Q: What does DFT (PBEsol) give for rock-salt PbSe (Fm$\bar{3}$m)?
A: The formation energy from the elements is -0.54 eV/atom.
In the lab, PbSe (Fm-3m) shows a formation enthalpy of -102.9 kJ/mol, or -0.5332 eV/atom (298 K).

Task: estimate the PBE+rVV10L result for the (001) surface of C54 TiSi2 (Fddd) (8.6 Å film).
Answer: E$_{vac}$ − E$_F$ 3.77 eV
As measured, TiSi2 (Fddd) has a work function of 3.95 eV.

Task: estimate the DFT (PBEsol) result for Bi substituting for Te (next to 3 Ti) in a sheet of TiPtSe$_2$Te$_2$ (on 1 of 8 sublattice sites).
Answer: density of states within about 0.4 eV of the Fermi energy 0.406 states/eV per atom

Q: What does SCAN give for Cs2MgTiBr6 (P-3m1)?
A: The volume per atom is 32.5 A^3/atom.

Q: What does PET-OMAD-S (machine-learned potential) give for In$_3$P$_2$As (Imm2)?
A: The arithmetic mean of the Voigt and Reuss shear moduli is 29.39 GPa, the isotropic Young's modulus in the Voigt–Reuss–Hill (VRH) scheme is 75.97 GPa, the VRH Poisson's ratio is 0.292, the Vickers hardness H$_V$ from an empirical formula is 4.437 GPa, the longitudinal sound speed in the polycrystalline material is 4.448 km s⁻¹ and the transverse acoustic velocity v$_T$ in polycrystalline form is 2.409 km s⁻¹.

Task: estimate the non-SCC DFTB+LJ (tight binding) result for a sheet of 3R-MoS2 (R3m) (3 layers).
Answer: calculated band-gap energy 1.88 eV

Q: What does DFT (PBEsol) give for ScNi$_3$ (Pm$\bar{3}$m)?
A: The density of states within about 0.4 eV of the Fermi energy is 0.988 states/eV per atom, the electron spin polarization in an energy window around E$_F$ is -23.69 % and the maximum atom-resolved spin moment is 0.200 Bohr magnetons.

Task: estimate the r2SCAN meta-GGA result for the (1 0 0) facet of KIn$_2$Ga$_2$ (I4/mmm) (d$_{slab}$ = 11.5 Å) (remark: doubtful).
Answer: density of states within about 0.2 eV of the Fermi energy 0.397 states/eV per atom

Task: estimate the DFT (PBEsol) result for the (0 0 1) facet of rock-salt MgS (Fm$\bar{3}$m) (d$_{slab}$ = 7.8 Å).
Answer: E$_{vac}$ − E$_{VBM}$ 5.58 eV

Q: What does DFT (PBEsol) give for the (1 0 0) facet of RuNiSi$_2$ (P2$_1$) (d$_{slab}$ = 9.1 Å)?
A: The specific surface energy is 2.81 J/m².

Q: What does DFT (PBEsol) give for a neutral Si-on-Ge antisite (next to 2 Pb and 2 Si) in PbSi3Ge4 (P-4m2) (32-atom cell)?
A: The density of states within about 0.4 eV of the Fermi energy is 0.115 states/eV per atom.

Q: What does DFT-LDA give for the (1 0 0) facet of Ba$_2$Ca$_5$ (C2/m) (d$_{slab}$ = 13.1 Å)?
A: The E$_{vac}$ − E$_F$ is 1.38 eV.